First-principles data

When orthorhombic Y-Ru-Ga compound YRuGa4 [#51] is calculated with DFT (r2SCAN), the average Bader charge of Y is 1.65 e, the average Bader charge of Ru is -1.07 e and the average Bader charge of Ga is -0.14 e. When HfAg4Zn5 [P4/mmm] is calculated with DFT (r2SCAN), the unscreened Drude plasma energy is 6.46 eV, the lowest unscreened intraband plasma energy over electric-field directions is 5.53 eV, the lowest volume plasmon energy Ep is 12.23 eV, the plasmonic figure of merit −ε′/ε″ at 633 nm is 1.9, the absorptance averaged over the solar spectrum in the opaque limit is 25 % and the visible light transmission (VLT) through a 10 nm film is 42 %. We ran DFT (r2SCAN) on tetragonal cesium rubidium protactinium oxide CsRbPaO4 [#107] and found that its average Bader charge of Cs is 0.85 e, its average Bader charge of Rb is 0.86 e, its average Bader charge of Pa is 2.94 e and its average Bader charge of O is -1.16 e. We ran r²SCAN+U on norrishite (K0.5Li0.5MnSi2O6) and found that its elastic stiffness C11 is 247 GPa, its elastic stiffness C12 is 98.4 GPa, its elastic stiffness C13 is 18.6 GPa, its elastic stiffness C22 is 276 GPa, its elastic stiffness C23 is 19.4 GPa and its elastic stiffness C33 is 69.1 GPa. When tetragonal calcium rhodium iridium phosphide Ca2RhIr3P4 [#115] is calculated with DFT (r2SCAN), the interband ε2 at 0.5 eV is 52, the interband ε2 at 0.75 eV is 49, the interband ε2 at 1 eV is 34, the interband ε2 at 1.25 eV is 25, the interband ε2 at 1.5 eV is 22 and the interband ε2 at 2 eV is 14. When tetragonal barium ruthenium iridium germanide BaRuIrGe2 [#119] is calculated with DFT (r2SCAN), the volume-normalized absorption cross section of a small nanosphere in water (400–700 nm) is 15 μm²/μm³ and the volume-normalized absorption cross section of a small nanosphere in water (700–1350 nm) is 6.7 μm²/μm³. When orthorhombic Mn-Co-Ru compound Mn6Co5Ru [#71] is calculated with DFT (r2SCAN) (remark: metallic, and in good metals electrons carry most of the heat), the ratio of bulk modulus to shear modulus is 1.93, the speed of longitudinal sound waves is 6.33 km s⁻¹, the shear wave velocity is 3.50 km s⁻¹, the Debye sound velocity vD is 3.90 km s⁻¹, the T_Debye is 509 K and the minimum lattice contribution to the thermal conductivity is 1.4 W/mK. When monoclinic silver iridium sulfide AgIr4S8 [#12] is calculated with DFT (r2SCAN), the computed Eg is 0.00 eV. We ran hybrid DFT (HSE06) on tetragonal PdNiTeO6 [#102] and found that its computed Eg is 1.86 eV. We ran DFT (r2SCAN) on the 193Ir Mössbauer spectrum of cubic Sc-Ir-Pd-Al compound ScIrPdAl [#216] and found that its iridium isomer shift referenced to metallic iridium is 0.87 mm/s and its quadrupole splitting ΔEQ of Ir is 0.00 mm/s. We ran DFT (r2SCAN) on monoclinic Ba-Au-Sn compound Ba3Au2Sn2 [#12] and found that its computed Eg (with SOC) is 0.00 eV. We ran DFT (r2SCAN) on hexagonal Ba-Hf-Au-Ga compound BaHfAu2Ga2 [#187] and found that its ε1 at 633 nm is 3.6 and its Im(ε) at 633 nm is 16. When monoclinic La-Ir-Al compound La8IrAl2 [#12] is calculated with DFT (r2SCAN), the elastic stiffness C46 is 4.1 GPa. When orthorhombic La-Rh-Sn compound LaRhSn [#62] is calculated with DFT (r2SCAN), the unscreened Drude plasma energy is 2.65 eV, the lowest unscreened intraband plasma energy over electric-field directions is 2.37 eV, the lowest volume plasmon energy Ep is 13.06 eV, the absorptance averaged over the solar spectrum in the opaque limit is 47 %, the visible light transmission (VLT) through a 10 nm film is 29 % and the hyperbolic spectral bandwidth Δ(ħω) is 0.00 eV. We ran hybrid DFT (HSE06) on monoclinic sodium chromium titanium sulfide Na3Cr2TiS6 [#12] and found that its computed Eg (direct) is 2.07 eV. We ran DFT (r2SCAN) on monoclinic cerium samarium erbium nitride CeSm2ErN4 [#10] and found that its nearest-neighbour Er–N distance is 2.45 Å, its nearest-neighbour Ce–N distance is 2.46 Å and its nearest-neighbour Sm–N distance is 2.52 Å. When monoclinic Ag-Au-Zn compound Ag2Au5Zn3 [#15] is calculated with DFT (r2SCAN), the V/N is 16.6 Å3/atom. When rhombohedral rubidium zinc plutonium oxide Rb2ZnPu3O12 [#166] is calculated with hybrid DFT (HSE06), the computed Eg (direct) is 2.69 eV. When monoclinic NaH2Cl3 [#11] is calculated with r²SCAN+rVV10, the effective mass of conduction electrons along a direction inclined 21° to the reciprocal lattice vector a* is 0.52 mₑ, the effective mass of electrons along the crystallographic b axis is 0.53 mₑ and the effective mass mn* for electrons 4° away from [101] is 0.57 mₑ. When Sc6IrSb2 [P-62m] is calculated with DFT (r2SCAN), the net spin moment μS from a spin-orbit calculation is 3.17 μB per formula unit. When monoclinic IrO5P [#15] is calculated with hybrid DFT (HSE06), the computed Eg is 0.00 eV. We ran DFT (r2SCAN) on Y2Ru2O7 [Fd-3m] and found that its electron density-of-states effective mass is 1.2 mₑ, its effective density of states at the conduction band edge at 300 K is 3.3e+19 cm^-3, its CB1–CB2 separation within the CBM spin channel is 0.26 eV, its hole mass is 2.1 mₑ, its valence-band density-of-states effective mass is 2.0 mₑ and its effective density of states in the valence band at 300 K is 7e+19 cm^-3. When tetragonal Y-Ni-Al compound YNi2Al2 [#139] is calculated with DFT (r2SCAN), the average QTAIM atomic volume of Y is 15.4 Å3, the average QTAIM atomic volume of Ni is 22.9 Å3 and the average QTAIM atomic volume of Al is 10.1 Å3. We ran DFT (r2SCAN) on tetragonal Rh-Co-Ga compound Rh2CoGa [#123] and found that its Ga 4p orbital occupancy per atom is 2.2 and its normalized first moment of the occupied Ga 4p projected density of states about EF is -4.39 eV.